Simulation summary

formula  space group  system  method  a [Å]  average distance from the dopant site to its 4 nearest neighbors [Å]  change in average atomic volume [%]
GaSrLi3Te4  P-43m  Zn at the Ga position (ZnGa), 1 out of 4  DFT (PBEsol)  6.527  2.658  0.307